Computed values

[r²SCAN] Ge2 Ir1 Mn1 Sr1 in I-4m2: bulk modulus B_0 = 81 GPa
[r2SCAN+SOC] Al1 C1 Mn3 in Pm-3m: magnetocrystalline anisotropy constant = -1.41 MJ/m³, magnetic anisotropy energy (MAE) = -0.18 meV per magnetic atom
[r²SCAN] Cu1 Ga1 Ge2 Sr1 in I-4m2: Cu quadrupolar coupling magnitude = 11.0 MHz, maximum copper nuclear quadrupole resonance (NQR) frequency = 5.49 MHz, V_zz at the Ga nucleus = -5.01 ×10²¹ V/m², η of the EFG at Ga = 0.00, Ga quadrupolar coupling magnitude = 20.7 MHz, maximum gallium nuclear quadrupole resonance (NQR) frequency = 10.4 MHz
[r2SCAN+rVV10] C14H24Cl12MnN8Nb6 in Fm-3m: number of 2p electrons per nitrogen atom in filled states = 3.3, occupied N 2p band centre relative to the VBM = -5.02 eV, number of 1s electrons per hydrogen atom in filled states = 0.6, occupied H 1s band centre relative to the VBM = -6.81 eV, number of 3p electrons per chlorine atom in filled states = 5.3, occupied Cl 3p band centre relative to the VBM = -5.10 eV
[r²SCAN] Ag5 Sr1 in P6/mmm: volume-specific absorption cross-section σ_abs/V of a small sphere in H₂O (400–700 nm) = 57 μm²/μm³, volume-specific absorption cross-section σ_abs/V of a small sphere in H₂O (700–1350 nm) = 3.1 μm²/μm³
[r²SCAN] Ba1 O6 P1 V1 in P21/c: V quadrupolar coupling magnitude = 9.04 MHz, maximum vanadium nuclear quadrupole resonance (NQR) frequency = 1.89 MHz, V_zz at the P nucleus = -2.77 ×10²¹ V/m², η of the EFG at P = 0.87
[r²SCAN] La2 Mn1 Ni3 P4 in P-4m2: E_f = -1.06 eV atom⁻¹
[HSE06] As1 Rb1 in P212121: theoretical band gap = 1.29 eV